formula	system	theory	remark	result
polar orthorhombic (space group No. 29) ZrO₂ co-substituted with Y (3.12% of cation sites) and Sc (3.12% of cation sites) plus compensating O-site vacancies (1.56% of O sites)	stress-free, one quasi-random Zr30YScO63 cell, single domain, axis 1 the long one and 3 along the polarization as counted from fluorite	HSE06 hybrid DFT	not checked against measurements	d33 -1.3 pm/V; d31 -3.6 pm/V; d32 -2.3 pm/V; d15 -3.5 pm/V; d24 7.7 pm/V; thin-film piezoelectric coefficient d33,f along c, substrate-clamped -3.04 pm/V
polar orthorhombic (Pca21) Hf₀.₅Zr₀.₅O₂ with Al on 18.8% of the cation sites and compensating vacancies on 4.69% of the O sites	stress-free, one quasi-random Hf13Zr13Al6O61 cell, single domain, axis 1 the long one and 3 along the polarization as counted from fluorite	HSE06 hybrid DFT	not checked against measurements	d33 -6.9 pm/V; d31 -6.1 pm/V; d32 -2.7 pm/V; d15 -2.9 pm/V; d24 7.0 pm/V; thin-film piezoelectric coefficient d33,f along c, substrate-clamped -8.38 pm/V
zinc- and tantalum-codoped wurtzite AlN, with 25% and 12.5% of cation sites occupied, respectively	stress-free, one quasi-random Al30Zn12Ta6N48 cell, single domain	DFT-LDA	the same calculation in r2SCAN+rVV10 missed its lab check	d33 10.7 pm/V; d31 -4.0 pm/V; d15 -3.5 pm/V; thin-film piezoelectric coefficient d33,f along c, substrate-clamped 7.23 pm/V
polar orthorhombic (Pca21) Hf0.5Zr0.5O2 with Mo on 12.5% of the cation sites and compensating vacancies on 6.25% of the cation sites	stress-free, one quasi-random Zr14Hf12Mo4O64 cell, single domain, axis 1 the long one and 3 along the polarization as counted from fluorite	r2SCAN meta-GGA	not checked against measurements; the polar phase is strongly distorted; uncertain, as one strain is very soft; functionals disagree widely	d33 -11.3 pm/V
polar orthorhombic (Pca21) HfO2 with Ce on 37.5% of the cation sites	stress-free, one quasi-random Hf20Ce12O64 cell, single domain, axis 1 the long one and 3 along the polarization as counted from fluorite	r2SCAN+rVV10	not checked against measurements; the polar phase is strongly distorted; functionals disagree widely	d33 -1.5 pm/V; thin-film piezoelectric coefficient d33,f along c, substrate-clamped 2.47 pm/V
calcium- and zirconium-codoped wurtzite GaN, with 8.33% and 8.33% of cation sites occupied, respectively	stress-free, one quasi-random Ga40Ca4Zr4N48 cell, single domain	r2SCAN meta-GGA	the same calculation in r2SCAN+rVV10 missed its lab check	d33 5.4 pm/V; d31 -2.4 pm/V; d15 -3.8 pm/V; thin-film piezoelectric coefficient d33,f along c, substrate-clamped 3.64 pm/V
zinc- and hafnium-codoped wurtzite GaN, with 25% and 25% of cation sites occupied, respectively	stress-free, one quasi-random Ga24Zn12Hf12N48 cell, single domain	DFT-LDA	the same calculation in r2SCAN+rVV10 missed its lab check	d33 25.4 pm/V; d31 -9.2 pm/V; d15 -4.1 pm/V; thin-film piezoelectric coefficient d33,f along c, substrate-clamped 13.66 pm/V
wurtzite Al0.67Sc0.33N with B on 2.08% of the cation sites	stress-free, one quasi-random Al31Sc16BN48 cell, single domain	HSE06 hybrid DFT	the same calculation in r2SCAN+rVV10 missed its lab check	d33 24.6 pm/V; d31 -8.8 pm/V; d15 -2.2 pm/V; thin-film piezoelectric coefficient d33,f along c, substrate-clamped 13.14 pm/V